First-principles data

Compound, Space group, System, Functional, Remark, Result
SnZnO2, P-1, "(001) surface, 22.2 Å film", PBEsol, -, γ_surf 0.3 J/m2
UPt intermetallic, #166, "(11-20) facet, t_film = 8.5 Å", r2SCAN, doubtful: the cell isn't fully relaxed, magnetic moment per atom 1.4 μ_B/atom
half-Heusler NiMnSb, -, "Pt on the Ni site, substitution level 1/8", PBEsol, -, cell parameter a 5.864 Å; mean dopant-site bond length (CN = 8) 2.623 Å; change in cell volume per atom 2.255 %
LaPrAg2O5 (lanthanum praseodymium silver oxide), #8, -, r²SCAN+SOC, -, magnetic moment per atom 0.1 μ_B/atom
Pd2Au3AgIn3 intermetallic, #189, "neutral Ag on the In site, 27-atom simulation cell", GAM, -, density of states within about 0.4 eV of the Fermi energy 0.334 states/eV per atom
La4InTe3 (lanthanum indium telluride), #139, "(1 0 0) facet, t_film = 6.4 Å", PBEsol, -, work function φ 3.3 eV
LaZnSi, I41md, -, r²SCAN+SOC, -, density of states within about 0.2 eV of the Fermi energy 0.656 states/eV per atom
Ba5Sr4Mg intermetallic, #123, -, r2SCAN, -, V/N 58 A^3/atom